r2SCAN gives Li2IrF6 (#136) a volume of 11 Å³/atom. r2SCAN gives LiRu2O4 (Pnma) a magnetic moment of 0.0 μB/atom. r2SCAN gives Mg5AgGa2 (Pbam) a colour CIELAB (L*) of 92, a colour CIELAB (a*) of 0.00, a colour CIELAB (b*) of 1 and a colour CIELAB (C*) of 1. r2SCAN+U shifted to the HSE06 gap predicts that Li2AgNiF6 (#1) has a refractive index at long wavelengths of 1.68, an electronic permittivity of 2.81, a refractive index at 589 nm of 1.81, a birefringence at long wavelengths of 0.227, a birefringence at 589 nm of 0.349 and an onset of direct absorption at 1 per μm of 2.48 eV. r2SCAN gives Lu3B5O12 (Pmna) an electron density of states mass of 1.1 m_e, an effective density of conduction states at 300 K of 2.7e+19 per cm³, a distance to the next conduction band of 0.15 eV, a hole mass of 7.4 m_e, a hole density of states mass of 8.6 m_e and an effective density of valence states at 300 K of 6.3e+20 per cm³. r2SCAN+rVV10 predicts that FrK2Ag3As2 (#166) has an electron mass (in the ab plane) of 0.22 m_e and an electron mass (along c) of 0.43 m_e. HSE06 predicts that Co2CrV3(PO4)6 (#1) has a calculated band gap of 1.5 eV. HSE06 predicts that K2PbBr4 (#65) has a calculated band gap of 4.1 eV. r2SCAN+rVV10 gives Y4SnTe2S (Imma) an interband ε2 (0.5 eV) of 14, an interband ε2 (0.75 eV) of 11, an interband ε2 (1 eV) of 11, an interband ε2 (1.25 eV) of 9.9, an interband ε2 (1.5 eV) of 8.6 and an interband ε2 (2 eV) of 8.3. r2SCAN gives La3AgAl3Ge2 (#189) an elastic constant (C11) of 80.8 GPa, an elastic constant (C12) of 67.1 GPa, an elastic constant (C13) of 52.8 GPa, an elastic constant (C33) of 144 GPa and an elastic constant (C44) of 66.4 GPa. r2SCAN predicts that the 99Ru Mössbauer spectrum of Sr2CrRuO6 (C2/m) has an isomer shift against Ru metal (Ru) of -0.01 mm/s, a quadrupole coupling (Ru) of -0.02 mm/s, a field gradient Vzz (Ru) of -0.20 ×10²¹ V/m² and a field gradient's asymmetry (Ru) of 0.46. r2SCAN gives Zr5C3As2 (R-3m) a colour CIELAB (L*) of 74, a colour CIELAB (a*) of -3, a colour CIELAB (b*) of 1 and a colour CIELAB (C*) of 3.